First-principles data

We ran r²SCAN on Na2YBiTe3Se in Pm (+2% (010) biaxial strain) and found that its longest distance from Bi to its first shell of neighbours is 3.222 Å and its strain normal to the (010) plane is -0.989 %.
We ran r²SCAN on Al2BiSbTe4 in P2/m (at a pressure of 3 GPa) and found that its longest distance from Bi to its first shell of neighbours is 3.220 Å and its change in volume is -5.520 %.
We ran PBEsol on ScBiS2 in C2/c (-2.4% strain applied along the [010] axis) and found that its longest distance from Bi to its first shell of neighbours is 2.756 Å and its mean transverse strain is 0.613 %.
We ran r²SCAN on Ag3Cd2BiO6 in C2/m (-2% (010) biaxial strain) and found that its longest distance from Bi to its first shell of neighbours is 2.118 Å and its strain normal to the (010) plane is 2.260 %.
We ran r2SCAN+D3(BJ) on alpha-Bi2SeO5 (-0.8% strain applied along the [001] axis) and found that its longest distance from Bi to its first shell of neighbours is 2.257 Å and its mean transverse strain is 0.233 %.
When Rb2BiSbO4 in C2 (-1.5% strain applied along the [100] axis) is calculated with r²SCAN, the longest distance from Bi to its first shell of neighbours is 2.310 Å and the mean transverse strain is 0.608 %.
We ran r²SCAN on Bi5SbWO12 in P1 (+1.5% (010) biaxial strain) and found that its longest distance from Bi to its first shell of neighbours is 2.990 Å and its strain normal to the (010) plane is -0.918 %.
When CuBiS2 in Pnma is calculated with r²SCAN, the longest distance from Bi to its first shell of neighbours is 2.674 Å.
When SrBi2O4 in C2/m (+1.5% biaxial strain in the (100) plane) is calculated with r2SCAN+D3(BJ), the longest distance from Bi to its first shell of neighbours is 2.299 Å.
We ran r²SCAN on Bi4O7 in P-1 and found that its longest distance from Bi to its first shell of neighbours is 2.780 Å.
When BaCaBi2O4I2 in Amm2 (+3% (001) biaxial strain) is calculated with r²SCAN, the longest distance from Bi to its first shell of neighbours is 2.265 Å and the strain normal to the (001) plane is -2.934 %.
We ran r²SCAN on BiNbO4 in Cmc21 (+2% (001) biaxial strain) and found that its longest distance from Bi to its first shell of neighbours is 2.869 Å and its strain normal to the (001) plane is -1.352 %.
When InBiTa2O8 in P-1 (+0.8% (001) biaxial strain) is calculated with HSE06, the longest distance from Bi to its first shell of neighbours is 2.927 Å and the strain normal to the (001) plane is -0.666 %.
When VBiO5 in C2/c (+0.75% (001) biaxial strain) is calculated with r²SCAN, the longest distance from Bi to its first shell of neighbours is 2.127 Å and the strain normal to the (001) plane is -0.372 %.
When perovskite BiInO3 in Pna21 (+1% (010) biaxial strain) is calculated with HSE06 (remark: doubtful: two programs disagree under PBEsol), the longest distance from Bi to its first shell of neighbours is 3.000 Å.
When CsBi2F7 in Cmmm (at 7.5 GPa) is calculated with r²SCAN, the longest distance from Bi to its first shell of neighbours is 2.309 Å and the change in volume is -10.73 %.